{"compound": "W2V3", "space_group": "Fmmm, #69", "method": "HSEsol", "density of electronic states g(E) within roughly 0.4 eV on either side of the Fermi level [states/eV per atom]": 0.802}
{"compound": "1T-ZrS2", "space_group": "P-3m1", "method": "LDA", "average volume per atom [Å3/atom]": 21}
{"compound": "Fe5Ti", "space_group": "Cmmm, #65", "method": "r2SCAN", "remark": "doubtful", "total magnetic moment per atom [μB/atom]": 1.7}
{"compound": "MgRbK3As2", "space_group": "R3m, #160", "method": "PBEsol", "remark": "without LO-TO splitting", "highest-frequency Γ mode without LO–TO splitting [cm^-1]": 403}